Calculated properties

A surface O atom (bonded to H and Hf; accepting 2 H bonds from O; 0.3 Å below the surface's top heavy atom; one of 3 alike) of hydroxylated monoclinic HfO2(-111), with 2.3 terminal OH, 2.3 bridging OH and 2.3 H2O per nm² was studied in r2SCAN ΔSCF on r2SCAN+rVV10 geometries (remark: its lab check passed, but had no case like this), where its core-level O 1s binding energy (from the vacuum level, calibrated to one measured line) equals 535.97 eV, its core-level O 1s binding-energy shift (relative to the substrate's own line) equals 1.23 eV, its initial-state part of the O 1s shift (relative to the substrate's own line) equals 0.13 eV and its final-state (screening) part of the O 1s shift (relative to the substrate's own line) equals 1.10 eV.
Within PBEsol ΔSCF on r2SCAN+rVV10 geometries, an O atom (bonded to 3 Ru of the surface) of the adsorbed product of the step RuO4 → RuO3* + O* on bare Ru(0001) (coverage 0.99 per nm²) (remark: its lab check passed, but had no case like this; the product may have lower forms) is found to have a core-level O 1s binding energy (from the Fermi level, calibrated to one measured line) of 530.60 eV.
Within RPBE ΔSCF on r2SCAN+rVV10 geometries, a surface O atom (bonded to 3 Ir, and to Mg of the adsorbate; 0.1 Å above the adsorbate-free surface's top heavy atom) beside intact adsorbed MgCp2 on Ir(111)-(2×2) with 0.25 ML of O in fcc sites (coverage 0.98 per nm²) (remark: its lab check passed, but had no case like this; partly dissociated, with a bond stretched by over 18%) is found to have a core-level O 1s binding energy (from the Fermi level, calibrated to one measured line) of 530.42 eV.
A surface O atom (bonded to Si, and to Si of the adsorbate; accepting an H bond from O; 0.1 Å above the adsorbate-free surface's top heavy atom) beside the adsorbed product of the step O-H* + SiMe3(NMe2) → O-SiMe3* + HNMe2 on α-quartz SiO2(0001) with 9.7 geminal silanols per nm² (coverage 0.70 per nm²) was studied in HSE06 ΔSCF on r2SCAN+rVV10 geometries (remark: its lab check passed, but had no case like this; the product may have lower forms), where its core-level O 1s binding energy (from the vacuum level of the adsorbate-free surface, calibrated to one measured line) equals 537.62 eV and its core-level O 1s binding-energy shift (relative to the substrate's own line) equals -0.36 eV.
A surface O atom (bonded to Ga, and to W of the adsorbate; 0.6 Å below the adsorbate-free surface's top heavy atom) beside the adsorbed product of the step O-WF5* + H2O → O-WF4(OH)* + HF (earlier: WF6 binds at O-H and loses F as HF) on amorphous InGaZnO4 with 6.9 OH per nm² (coverage 0.86 per nm²) was studied in HSE06 ΔSCF on r2SCAN+rVV10 geometries (remark: its lab check passed, but had no case like this; one small patch, and a learned potential made the glass; the surface is metastable, as it has a lower form; the product may have lower forms), where its core-level O 1s binding energy (from the vacuum level of the adsorbate-free surface, calibrated to one measured line) equals 536.63 eV and its core-level O 1s binding-energy shift (relative to the substrate's own line) equals 2.10 eV.
A surface O atom (bonded to H and 2 Al, and to Al of the adsorbate; donating 2 H bonds to O; 0.2 Å above the adsorbate-free surface's top heavy atom) beside intact adsorbed AlMe3 on α-Al2O3 (0001) (hydroxylated, bridging OH: 15.3 nm⁻²) (coverage 0.73 per nm²) was studied in r2SCAN ΔSCF on r2SCAN+rVV10 geometries (remark: its lab check passed, but had no case like this), where its core-level O 1s binding energy (from the vacuum level of the adsorbate-free surface, calibrated to one measured line) equals 536.41 eV, its core-level O 1s binding-energy shift (relative to the substrate's own line) equals 2.17 eV, its initial-state part of the O 1s shift (relative to the substrate's own line) equals 1.71 eV and its final-state (screening) part of the O 1s shift (relative to the substrate's own line) equals 0.46 eV.
Within PBEsol ΔSCF on r2SCAN+rVV10 geometries, an O atom (bonded to S) of intact adsorbed MeSO3H on Mo(110) with one threefold-site O atom per two top-layer Mo atoms (2×1 periodicity) (coverage 0.89 per nm²) (remark: its lab check passed, but had no case like this; at best metastable, as a reacted form is lower) is found to have a core-level O 1s binding energy (from the Fermi level, calibrated to one measured line) of 532.22 eV.
An O atom (in C7H6O; bonded to C, and to Si of the surface) of reacted benzaldehyde (inserted into a surface Si-Si bond) on Si(100)-(2×1):H,OH with one of each on every dimer and all OH along the same edge of the row (coverage 0.85 per nm²) was studied in r2SCAN ΔSCF on r2SCAN+rVV10 geometries (remark: its lab check passed, but had no case like this; other products may be lower), where its core-level O 1s binding energy (from the vacuum level of the adsorbate-free surface, calibrated to one measured line) equals 536.15 eV.
Within r2SCAN ΔSCF on r2SCAN+rVV10 geometries, a surface O atom (bonded to 3 Zr, and to Hf of the adsorbate; 0.7 Å below the adsorbate-free surface's top heavy atom) beside intact adsorbed HfCl4 on hydroxylated (-111) face of monoclinic-phase ZrO2 bearing 4.5 bridging OH groups per square nanometer (coverage 0.75 per nm²) (remark: its lab check passed, but had no case like this; a bond of the surface opens) is found to have a core-level O 1s binding energy (from the vacuum level of the adsorbate-free surface, calibrated to one measured line) of 534.97 eV, a core-level O 1s binding-energy shift (relative to the substrate's own line) of 0.31 eV, an initial-state part of the O 1s shift (relative to the substrate's own line) of 0.34 eV and a final-state (screening) part of the O 1s shift (relative to the substrate's own line) of -0.03 eV.
An O atom (bonded to H and C; donating an H bond to N) of intact adsorbed acetic acid on bare TiN(100) (coverage 0.86 per nm²) was studied in RPBE ΔSCF on r2SCAN+rVV10 geometries (remark: its lab check passed, but had no case like this; the hole is probably overscreened in this small cell), where its core-level O 1s binding energy (from the Fermi level, calibrated to one measured line) equals 533.60 eV.
The mean line of the regular O atoms inside the amorphous SiO2 on the channel's upper face in a stack of (110) silicon with HfO2 over an interlayer of SiO2 was studied in HSE06 ΔSCF (remark: one small model of the interface), where its core-level O 1s binding energy (from the valence band maximum of Si, calibrated to one measured line) equals 531.88 eV.
Within LAK ΔSCF on r2SCAN geometries, an O atom (bonded to 1 Ti at 1.89 Å and 2 Hf at 2.06 to 2.26 Å; 1.9 Å into the amorphous HfO2 from the electrode's outer plane) in a stack of amorphous HfO2 between TiN(001) electrodes with 5.2 more O per nm² (remark: atoms' shifts narrowly missed their lab check; one small model of the interface; the stack has a lower, rebuilt form; the oxide's binding energies are probably too high) is found to have a core-level O 1s binding energy (from the Fermi level, calibrated to one measured line) of 530.09 eV.